Simulation summary

compound & case & method & remark & result \\
\hline
gaseous CF2=CH & name: 2,2-difluorovinyl radical & ωB97M-V//ωB97X-D3(BJ) & a ground state's spin is unsure & adiabatic ionization energy 10.11 eV \\
amorphous In-Ga-Zn oxide (In:Ga:Zn = 10:1:1) & In atom (bonded to 6 O; 3.63 Å from the defect) at an O vacancy (charge 0; the missing O was bonded to 3 In; nearest metals In at 1.8 Å, In at 1.8 Å, In at 3.0 Å, In at 3.2 Å and In at 3.5 Å) & HSE06 on r2SCAN geometries & such values missed their lab check, which had only other elements; a learned potential made the glass & ¹¹⁵In quadrupolar coupling constant C_Q 124 MHz \\
the reaction CuCl* → Cu* + Cl* on Al-terminated θ-CuAl2(001) & - & rev-vdW-DF2 & this method missed its lab check; the surface itself rearranges; no saddle, as the path falls straight to the products & E_max(proposed path) − E(adsorbed reactant) 0.19 eV; barrier along the proposed path, relative to the gas-phase reactant -3.13 eV \\
CH3NHC adsorbed on δ-Ni2Si(100) (b < a < c setting) with Ni termination & - & rev-vdW-DF2 & - & net charge of the adsorbed species by Bader analysis -0.82 e; work function change upon adsorption at one adsorbate per 1.05 nm² -0.91 eV; largest harmonic frequency of the adsorbed species 3360 cm⁻¹ \\
interstitial H near the interfaces of the Si(001)/SiO2/Hf0.5Zr0.5O2 stack & 1.5 Å into the amorphous Hf0.5Zr0.5O2 from interface 3, the second interface of SiO2 with Hf0.5Zr0.5O2, bonded to 1 O at charge +1, bonded to 1 Hf at charge -1 & HSE & one site in one model & net spin magnetic moment in charge state +1 0.00 μB; nearest-neighbour distance of the H atom (H–O), q = +1 0.970 Å; atomic charge of H in the intrinsic atomic orbital basis, charge state +1 0.42 e \\
Ru(PF2)(PF3)* dissociation into Ru(PF2)* and PF3* on Ru(0001) & - & harmonic transition-state theory on optB88-vdW//rev-vdW-DF2 & the same calculation in rev-vdW-DF2 missed its lab check on barriers & log10 kf(200 °C) in s⁻¹ 10.1; log10 kf(300 °C) in s⁻¹ 10.6; log10 kf(400 °C) in s⁻¹ 10.9; log₁₀(k_−1/s⁻¹), reverse step, per site with θ = 1 for each reacting adsorbate, T = 300 °C 10.4 \\
gaseous SnH3(NHMe)⁻ & doublet, anion of: trihydrido(methylamido)tin & ωB97X-D3(BJ) & the ion is at best metastable & highest Hirshfeld spin population of any monatomic H ligand on the central Sn atom 0.18; Hirshfeld spin population on the methylamido ligand 0.28 \\
2×1-reconstructed (100) face of silicon with one hydrogen atom chemisorbed on every dimer atom & band of the skeletal bend at N bonded to two C and Hf (mixed with the skeletal bend at Hf bonded to five C, two N and Si; motion of the slab's own bonds; 2 modes per cell) at the reacting site after the step Si-H* + HfCp(NMe2)3 → Si-Hf(C5H5)(NMe2)2* + HNMe2, cell area 1.2 nm² & r2SCAN+rVV10 & not checked against measurements; this method's intensities are noisy on Si and Ge, and weak ones by twofold or more; the product may have lower forms; less sure, as it couples to atoms that were held & surface-normal component of the infrared intensity per cell 2.7 km/mol \\
amorphous TiO2 surface bearing 4.1 OH groups per nm² & reaction Ru(tmm)(CO)3 → Ru(tmm)(CO)2* + CO (Ru(tmm)(CO)3 = tricarbonyl(trimethylenemethane)ruthenium) at a full inhibitor layer of ethanol (bound by EtOH + OH* → C2H5O* + H2O; 4.1 per nm²), less one molecule per cell,, 1.46 nm² supercell & ωB97M-V//r2SCAN+rVV10 & not checked against measurements; an unconfirmed saddle; one patch of a glass that a learned potential made & TS energy relative to separated reactants 0.82 eV; activation energy from the adsorbed state 1.53 eV \\
amorphous HfO2 surface bearing 6.7 OH groups per nm² & MoCl5 adsorbed, A = 1.19 nm², P = 10 Pa & transition-state theory on optB88-vdW//r2SCAN+rVV10 & not checked against measurements; includes a rearrangement of the surface; one patch of a glass that a learned potential made & log10 of the equilibrium fractional coverage by the intact molecule at 250 °C, ignoring reactions 0.0 \\
CsCl-type NiAl(110) / CsCl-type IrAl(110) junction & ordered bottom → top, strained ≤2.3%, close-packed directions in parallel & GGA-PBEsol & the same calculation in r2SCAN missed its lab check; an idealized interface & IrAl-on-NiAl work of adhesion 3.91 J m⁻² \\
In-Ga-Zn oxide (amorphous, 1:3:6 metal atomic ratio) & O atom (bonded to 1 In, 1 Ga and 2 Zn; 3.17 Å from the defect) at an O vacancy holding two H (charge 0; as two H on metals; the missing O was bonded to 1 Ga and 3 Zn; nearest metals Zn at 2.0 Å, Zn at 2.1 Å, Ga at 2.6 Å, Zn at 2.8 Å and Zn at 3.3 Å) & r²SCAN & not checked against measurements; a learned potential made the glass; with the core hole its sign may differ & O 1s XPS binding energy shift (initial-state approximation) referenced to the mean of all O sites in the defect-free film 0.14 eV; initial-state contribution to the O 1s binding energy shift, referenced to the same atom with no defect present 0.19 eV \\